Computed values

α-quartz SiO2 [P3_221], H_i-S_O complex, N↑ − N↓ equivalent to 1 μB at q = 0 and 0 μB at q = -1, higher-lying local minimum at q = 0 by DFT-HSE06 (remark: one charge is never the lowest (negative U); such barriers missed their lab check, and real ones can be far lower) => Marcus capture barrier (electron capture at charge 0) 1.06 eV, Marcus capture barrier (hole capture at charge -1) 1.33 eV
ScAl7N8 [Cm], Pt_i center, ordered phase of the alloy by DFT-HSE06 (remark: this charge state isn't settled) => distance from the Pt atom to its nearest neighbour, N (charge +4) 2.01 Å, distance from the Pt atom to its nearest neighbour, N (charge +1) 1.89 Å, distance from the Pt atom to its nearest neighbour, N (charge 0) 1.99 Å, distance from the Pt atom to its nearest neighbour, N (charge -2) 2.13 Å
SiC [F-43m], substitutional As on the Si site at the Si-core 90° Shockley partial, Burgers vector 1/6⟨112⟩, line along ⟨110⟩, glide plane (111), core structure: glide set, with the double-period reconstruction, one defect per 12.3 Å of line by DFT-r2SCAN => distance from As to its nearest atom (at the core, charge +1) 1.92 Å, Löwdin charge of As (at the core, charge +1) 0.82 e, distance of its best site from the core's centre (charge +1) 2.8 Å, excess Voronoi volume of its best site in the clean core (charge +1) 13.0 %
carbon substituted for silicon near the interface of SiO2 with the (1-100) face of 4H-SiC, 1.3 Å into the amorphous SiO2 from interface 1, at a site bonded to 4 O, Fermi level at the VBM of 4H-SiC, against graphite and Si by DFT-r2SCAN (remark: one site in one model; not checked against measurements) => formation energy (charge +1) 7.63 eV, formation energy (charge 0) 7.04 eV
C [Fd-3m], Si_C-Be_C complex, charge 0, atom: Be with 6 C at 1.62 to 1.95 Å and 1 Si at 1.95 Å, part of the defect by PBEsol ΔSCF on r²SCAN geometries (remark: such values missed their lab check, which had only other elements; one k-point can split like atoms by about 0.3 eV) => core-level Be 1s binding-energy shift (relative to Be on C's site at charge -2) 6.42 eV
Ge [Fd-3m], periodically ordered alloy containing 1 S_Ge per 16 Ge lattice sites, neutral Ge15S supercell, space group F-43m, (111)[11-2] shear, all other stress components relaxed by HSE06 on r²SCAN geometries (remark: not checked against measurements; earlier instabilities weren't tested) => ideal shear strength (estimated at r2SCAN's peak strain) 4.73 GPa
wet hydrolysis step breaking the Si–C bond of SiF3–CH2OH, a low-k film cluster model with or without prior plasma exposure, neat H₂O, associative path, 3 added explicit H₂O by PBE0-D3(BJ)/SMD//B3LYP-D4 (remark: this method missed its lab check) => Gibbs energy of the reactant complex relative to the separated reactants (25 °C) 13.9 kJ/mol, Gibbs energy of the first transition state relative to the separated reactants (Si-O forms and H transfer, 25 °C) 52.7 kJ/mol, Gibbs energy of the intermediate relative to the separated reactants (adduct, 25 °C) 5.7 kJ/mol, Gibbs energy of the second transition state relative to the separated reactants (Si-O forms, Si-C breaks and H transfer, 25 °C) 125.9 kJ/mol, Gibbs energy of the product complex relative to the separated reactants (25 °C) -89.8 kJ/mol
hydroxylated bixbyite In2O3(111), with 3.4 bridging OH per nm², reaction O-InMe2* + O3 → O-InMe(OOOMe)* (oxidant's insertion; following O-H* + InMe3 → O-InMe2* + CH4; the grafted In is bonded to one O and one OH of the surface), 1.78 nm² cell by r²SCAN+rVV10 => zero-point correction to the reaction energy (from the separated reactants to the product) 0.17 eV